First-principles data

Crystal; Space group; System; Theory; Result
Ca6AuZn5; C2/m; -; DFT (PBEsol); "a 5.110 Å; lattice parameter b 15.32 Å; cell length c 7.176 Å"
TlBr(10-10); P63/mmc; 11.6 Å thick layer; hybrid DFT (HSE06); surface energy per unit area 0.09 J/m^2